Computed values

Within r²SCAN+rVV10//rev-vdW-DF2, Al(CH3CH(CH2)CH3)2F on Al/Ni-terminated NiAl(110) (remark: the same calculation in rev-vdW-DF2 missed its lab check on binding energies) is found to have a Gibbs adsorption energy within the harmonic approximation at 200 °C and 10 Pa of -0.49 eV, a Gibbs adsorption energy within the harmonic approximation at 300 °C and 10 Pa of -0.19 eV and a Gibbs adsorption energy within the harmonic approximation at 400 °C and 10 Pa of 0.10 eV.
Within ωB97X-D3(BJ), gaseous B(OH2)⁺ (singlet, cation of: aquaboron) is found to have a r(B-O) of 1.501 Å.
CH2CCO(ads) → CH2C(ads) + CO(ads) on Rh(111) was studied in RPBE//rev-vdW-DF2 (remark: not checked against measurements), where its reaction energy for separately adsorbed reactants and products equals -1.18 eV.
the gas-phase dissociative electron attachment e⁻ + ZrCl4 → ZrCl3 + Cl⁻ was studied in ωB97M-V//ωB97X-D3(BJ) (remark: not checked against measurements), where its 0 K thermochemical threshold energy equals 1.27 eV.
wurtzite AlN with Lu on 33.3% of the cation sites ((0001) film at +3% biaxial strain, one quasi-random Al32Lu16N48 cell, uniform polarization reversal through the layered hexagonal structure) was studied in r²SCAN+rVV10 (remark: not checked against measurements), where its polarization reversal barrier equals 154.6 meV per formula unit, its ΔE between final and initial polarization states, E_final − E_initial, with dopants kept on their original sites equals 1.4 meV per formula unit and its c-axis spontaneous polarization, half the polarization change on switching equals 90.0 μC/cm².
a periodic (001) heterostructure of rutile-structured TiO2 and GeO2 (2/1 cation-plane stacking, stress-free, P21/c symmetry, parent rutile axes (a ≤ b)) was studied in DFT (LDA) (remark: not checked against measurements; its symmetry isn't settled), where its length of lattice vector a equals 4.495 Å, its b lattice parameter equals 4.496 Å, its c equals 2.912 Å and its unit-cell volume per formula unit (V/Z) equals 29.43 Å3.
Within r²SCAN-D4/SMD//B3LYP-D4, the aqueous cleavage of the In-N bond of In(OH)2(H2O)-NHIn(OH)2(H2O) (a cluster model of InN) by water (3 further explicit waters, in pure water, hydrolysis) (remark: this method missed its lab check; the metal has fewer neighbors than in many solids, so may react far more easily than its film; the metal may hold too few waters; ωB97M-V's barriers on metals are below measured ones; forms with a further bridge, which can be much lower, were left out) is found to have a ΔG‡(25 °C, largest rise from reactants or any earlier minimum) of 59.7 kJ/mol and a per-bond log10 TST rate (rate in s⁻¹) in water alone at T = 25 °C of 2.3.
Within DD-r²SCAN, interstitial F in monoclinic ZrO2 (P21/c) (net spin 2 μB at charge +1 and 1 μB at charge 0, in a metastable form at charge +1) (remark: the same atoms are lower as another defect; such values missed their lab check) is found to have an emission bandwidth at 0 K for electron capture by a center of charge +1 of 0.58 eV.
one Sb atom on free-standing monolayer 1H-TaS2 with one Ta vacancy was studied in r²SCAN+rVV10 on rev-vdW-DF2 geometries (remark: not checked against measurements; a trap on the path costs more to leave; leaving the opening costs more; noisy, as this method makes the sheet falsely magnetic), where its through-sheet diffusion barrier from where the atom lands equals 1.13 eV.
Within DFT (r2SCAN), an O atom (bonded to 1 In, 2 Ga and 1 Zn; to 2 Ga and 1 Zn without the defect; 3.12 Å from the defect) at an O vacancy (charge +2; the missing O was bonded to 2 Ga and 1 Zn; nearest metals Zn at 1.6 Å, Ga at 2.4 Å, Ga at 2.7 Å, Zn at 3.5 Å and Ga at 3.5 Å) in non-crystalline In–Ga–Zn oxide with [In]:[Ga]:[Zn] = 2:3:1 (remark: such values missed their lab check; a learned potential made the glass) is found to have a ¹⁷O QCC (C_Q) of 3.17 MHz and an asymmetry parameter η of the electric field gradient tensor of 0.42.
V_O–N complex near the a-Al2O3/a-InGaZn4O7 interface (0.1 Å from interface 1 on the amorphous Al2O3 side) was studied in TASK (remark: one site in one model; the glass itself may hold the carrier; the same calculation in HSE06 missed its lab check), where its thermodynamic charge-state transition energy (+1/-1) measured from the valence band top of amorphous InGaZn4O7 equals 0.65 eV.
The reaction [C2H3O2]* + Ru(EtCp)2 → EtCp* + [C2H3O2]Ru(EtCp) (Ru(EtCp)2 = bis(ethylcyclopentadienyl)ruthenium) at a full inhibitor layer of acetic acid (bound by AcOH + OH* → C2H3O2* + H2O; 3.4 per nm²) on a-SiO2 slab with 4.1 surface OH per nm² (1.45 nm² surface unit cell) was studied in rev-vdW-DF2//r²SCAN+rVV10 (remark: not checked against measurements; one patch of a glass that a learned potential made; the slab has a lower form), where its adsorbed-product state energy with respect to the isolated reactants equals 1.88 eV and its overall reaction energy, separated reactants to separated products equals 2.83 eV.
CrB-type ZrAl (Cmcm) was studied in PBEsol + Boltzmann transport (remark: the same calculation in r2SCAN missed its lab check), where its a-axis phonon-limited resistivity at 373 K equals 25.7 μΩ·cm, its b-axis phonon-limited resistivity at 373 K equals 72.3 μΩ·cm, its electron-phonon resistivity at 373 K along [001] equals 59.5 μΩ·cm and its average electrical resistivity over crystal directions at 373 K, phonon scattering only equals 43.1 μΩ·cm.
Within r²SCAN with HSE06 band edges, Mo_Be in wurtzite beryllium oxide (P6_3mc) (remark: a further charge may be stable; the carriers may be the host's own; a charge may not be stable) is found to have a highest stable charge state of 4 e.
Within PBE0-D3(BJ)/SMD//B3LYP-D4 with 12 explicit outer waters, the aqueous half-reaction [Co(OH)4(H2O)2]⁻ + e⁻ ⇌ [Co(OH)4]²⁻ + 2 H2O (remark: the method's mean absolute error on like measurements is 0.19 V) is found to have a standard reduction potential on the SHE scale of 1.05 V.
a free-standing (110) film of 3 cation layers cut from rock salt (Fm-3m) AlN (bare) was studied in r²SCAN+rVV10 (remark: not checked against measurements; unsure, as the film's gap is nearly or fully closed in r2SCAN+rVV10; rough), where its triplet energy relative to the singlet equals 1.5 eV.
The (V_As + H_i) complex in GaAs (gallium arsenide) (lowest-energy structure taken separately for each charge) was studied in hybrid DFT (HSE06), where its lowest principal value of the force dipole tensor at defect charge q = +2, Fermi level at the top of the valence band (positive when it dilates the crystal) equals 4.8 eV, its second-largest principal value of the elastic dipole tensor P_ij at q = +2 with the Fermi level at the valence band edge (positive sign for expansion) equals 6.3 eV and its largest principal elastic dipole component, q = +2, Fermi level referenced to and set at the VBM (positive sign for lattice dilation) equals 6.3 eV.
A Zn atom (bonded to 4 O at 1.89 to 2.01 Å) in amorphous Ga-Zn-O with Ga:Zn = 1:1 (defect-free, melt-quenched sample 2) was studied in LAK on r²SCAN geometries (remark: such values missed their lab check; a learned potential made the glass), where its C_Q(⁶⁷Zn) equals 17.4 MHz.
t-phase ZrO2 (space group P42/nmc) with 6.25 cation% Sc and 6.25 cation% Nb (fully relaxed Zr28Sc2Nb2O64 supercell, one special quasi-random structure) was studied in r²SCAN+rVV10, where its crystal density equals 5.978 g/cm3 and its effective polar phonon wavenumber equals 203 1/cm.
Within r²SCAN-D4/SMD//B3LYP-D4, the aqueous reaction in which water splits the Si-O bond of the Zr-silicate cluster Si(OH)3-OZr(OH)3 (associative reaction in pure water with 3 more waters included explicitly) (remark: this method missed its lab check; includes the metal's uptake of water; the metal may hold too few waters; forms with a further bridge, which can be much lower, were left out) is found to have a complexation free energy at 25 °C (reactant complex minus separated reactants) of -44.4 kJ/mol, a free energy of TS1 (Si–O formation with H transfer) relative to the isolated reactants at 25 °C of 27.0 kJ/mol, a G_rel of the intermediate (adduct, 25 °C, separated reactants as reference) of 5.4 kJ/mol, a Gibbs energy of the Si–O cleavage transition state (TS2) at 25 °C measured from the reactants at infinite separation of 19.3 kJ/mol and a free energy of the product complex with respect to the isolated reactants at 25 °C of -19.8 kJ/mol.
Within RPBE//rev-vdW-DF2, AlH(CH3)2 adsorbed on Al-terminated θ-CuAl2(001) precovered with 15.7 Al per nm² (1.46 nm² cell) (remark: the same calculation in rev-vdW-DF2 missed its lab check on clean surfaces) is found to have a chemisorption or physisorption energy (negative if bound) of -0.70 eV and an E_ads − E_ads(clean surface), positive if weaker of 0.27 eV.
Within r²SCAN+rVV10//rev-vdW-DF2, the reaction Mo((CH3)3CN)2Cl2(g) → Mo(s) + 2 CH3C(CH2)CH3(g) + Cl2(g) + H2(g) + N2(g) (remark: this method missed its lab check, putting depositions too far uphill) is found to have an electronic energy of reaction of 5.09 eV, a reaction free energy ΔG(T = 200 °C, p_i = 1 bar for each gas) of 1.88 eV, a reaction free energy ΔG(T = 300 °C, p_i = 1 bar for each gas) of 1.30 eV and a reaction free energy ΔG(T = 400 °C, p_i = 1 bar for each gas) of 0.72 eV.
Within PBEsol + Landauer transport, the bcc W(110)/melt-quenched TaN/bcc W(110) junction with a TaN thickness of about 10 Å (lowest-energy structure of 3 small-cell samples, stack written from bottom to top, close-packed directions parallel) (remark: the same calculation in r2SCAN missed its lab check on sharp joins of pure metals; a learned potential made the glass) is found to have an area-specific resistance of 4.93 fΩ m², a mean electron reflection probability of 81.4 % and a conductance per area from the Landauer formula of 0.1651 ×10¹⁵ S/m².
Within PBEsol on r²SCAN geometries, an excess Cu atom in non-crystalline GeSe (Fermi level in the centre of the gap) (remark: not checked against measurements; a learned potential made the glass; no lower charge was tried) is found to have an energetically favored charge state of 1 e.